Simulation summary

formula & case & functional & remark & result \\
\hline
MoO(OH)I$_{2}$(ads) on Mo(110) & - & optB88-vdW//rev-vdW-DF2 & the same calculation in rev-vdW-DF2 missed its lab check & formation energy ΔE$_{f}$ with respect to solid molybdenum and gaseous HI, H$_{2}$O and H$_{2}$ -6.70 eV \\
N occupying the oxygen site in amorphous 3:1:1 In-Ga-Zn oxide & O site originally coordinated by Zn (2.07 Å) and three In (2.12, 2.16, 2.22 Å), E$_{F}$ at the CBM, referenced to ½N$_{2}$ and ½O$_{2}$ & r2SCAN & a learned potential made the glass; not checked against measurements, and a related check on crystals missed; a single hole may be bound too weakly; one site in one model & energy required to form the defect in charge state 0 5.02 eV \\
Rh(cyclo[CCH2CH2CHCHCH2CH2CH]) adsorbed on Rh(211) & - & r²SCAN+rVV10//rev-vdW-DF2 & the same calculation in rev-vdW-DF2 missed its lab check; the slab's lower magnetic state isn't used & formation energy with Rh(s), CH$_{4}$(g) and H$_{2}$(g) as reference states 6.66 eV \\
CH$_{3}$NH adsorbed on CoSi$_{2}$(110) exposing both Co and Si atoms & - & r²SCAN+rVV10//rev-vdW-DF2 & the same calculation in rev-vdW-DF2 missed its lab check & E$_{f}$ [CH$_{4}$(g)/NH$_{3}$(g)/H$_{2}$(g) reference] -0.28 eV \\
N occupying the oxygen site in amorphous 2:1:1 In-Ga-Zn oxide & O site originally coordinated by two Ga (1.83, 1.84 Å) and one Zn (2.03 Å), Fermi level at the CBM, referenced to ½N$_{2}$ and ½O$_{2}$ & HSE06 & a learned potential made the glass; not checked against measurements, and a related check on crystals missed; one site in one model & energy required to form the defect in charge state +1 5.44 eV; energy required to form the defect in charge state -1 3.90 eV \\
Al(CH3CH(CH2)CH3) adsorbed on Al-terminated RuAl(100) & - & RPBE//rev-vdW-DF2 & the same calculation in rev-vdW-DF2 missed its lab check & formation energy with Al(s), CH$_{4}$(g) and H$_{2}$(g) as reference states 3.97 eV \\
interstitial H near the interface of amorphous Al2O3 on amorphous SiO2 & 1.5 Å into the amorphous SiO2 from interface 2, bonded to 1 O at charge +1, bonded to 1 Al at charge -1, Fermi level at the VBM of amorphous Al2O3, against H2 molecules & HISS & one site in one model; the H stays a proton, with its electrons on the stack's own atoms; not checked against measurements & formation energy of the 0 charge state 2.11 eV \\
H_i at the a-SiO$_{2}$/a-InGaZnO$_{4}$ interface (model no. 2) & host a-SiO$_{2}$, depth from interface 2: 0.4 Å, bonded neighbors: 1 O at q = +1, 1 Zn at q = -1, Fermi level: VBM of a-InGaZnO$_{4}$, reservoir: H$_{2}$ molecules & HSE06 & one site in one model; the H stays a proton, with its electrons on the stack's own atoms; not checked against measurements & formation energy of the 0 charge state 1.30 eV \\